Compound; Symmetry; Theory; Result
orthorhombic Dy4O4Se3; #38; r²SCAN shifted to the HSE06 gap; "refractive index for 589 nm light polarised parallel to the a-axis 4.96; n (E ∥ b, λ = 589 nm) 2.41; index of refraction for c-polarized light (589 nm) 2.28"
tetragonal Ra2Sr2Sb2O; #139; r²SCAN+rVV10; "ab-plane hole mass 0.23 m0; hole effective mass along the c axis 2.0 m0"
cubic La12Fe6Bi; #204; DFT-r2SCAN; D(EF) 0.82 per eV per atom
rhombohedral Sc4NiRh2Ag; #166; DFT-r2SCAN; "principal EFG component Vzz at the Ag site -1.38 ×10²¹ V/m²; Ag quadrupolar asymmetry parameter ηQ 0.00"